TlAgV2O6 [C2/c] by r2SCAN -> effective hole mass along a direction tilted 4° from the normal to the b–c plane 10 m_0, b-axis hole effective mass 15 m_0, m* of holes at 4° from the c-axis 19 m_0
LiMn4O8 [P2_12_12_1] by r2SCAN+U -> hole eff. mass (c direction) 8.9 m_0, hole effective mass along [100] 14 m_0, b-axis hole effective mass 15 m_0
BaSnF6 [R-3m] by r2SCAN -> basal-plane hole effective mass 2.4 m_0, hole eff. mass (c direction) 13 m_0
RbCdAuS2 [Pcca] by r2SCAN+rVV10 -> hole effective mass along [100] 0.64 m_0, b-axis hole effective mass 0.83 m_0, hole eff. mass (c direction) 2.3 m_0
Cs5AtBr4 [Immm] by r2SCAN+rVV10 -> b-axis hole effective mass 0.49 m_0, hole effective mass along [100] 11 m_0
Tl3IBrF [P2_1/m] by r2SCAN+rVV10 -> b-axis hole effective mass 0.66 m_0, hole effective mass at 7 degrees from the crystallographic a direction 0.71 m_0, mh at 7° to the (001) plane normal 3.5 m_0
CsBaTmCl6 [P-31c] by r2SCAN+rVV10 -> basal-plane hole effective mass 18 m_0, hole eff. mass (c direction) 9.3 m_0
C24H36N2NiO8 [P1] by r2SCAN+rVV10 -> hole effective mass at 6° from the normal to the ac plane 18 m_0
BaLa2Sc2O7 [P4_2/mnm] by r2SCAN -> basal-plane hole effective mass 6.0 m_0, hole eff. mass (c direction) 11 m_0
Ge(SO4)2·2H2O [P2_1/c] by r2SCAN+rVV10 -> b-axis hole effective mass 4.4 m_0, out-of-plane hole effective mass (⊥ ab) 7.9 m_0, hole effective mass along [100] 22 m_0
NaRu(CO3)2 [R-3] by r2SCAN -> basal-plane hole effective mass 17 m_0
Zn2WMoO6 [P2_1/c] by r2SCAN+U -> hole effective mass at 14 degrees from the crystallographic a direction 2.4 m_0, b-axis hole effective mass 3.1 m_0, mh at 14° to the (001) plane normal 13 m_0
LiTb2CuO2Se2 [P-4m2] by r2SCAN -> basal-plane hole effective mass 0.73 m_0, hole eff. mass (c direction) 4.1 m_0
In3AlN4 [Cm] by r2SCAN -> b-axis hole effective mass 0.42 m_0, m* of holes at 7° from the c-axis 2.1 m_0, effective hole mass along a direction tilted 7° from the normal to the b–c plane 2.9 m_0
RbIn2Sn2Br7 [Imm2] by r2SCAN+rVV10 -> hole effective mass along [100] 0.16 m_0, hole eff. mass (c direction) 2.5 m_0
C18H20 [P21/c] by r2SCAN+rVV10 -> m* of holes at 16° from the c-axis 6.8 m_0, b-axis hole effective mass 9.0 m_0, effective hole mass along a direction tilted 16° from the normal to the b–c plane 20 m_0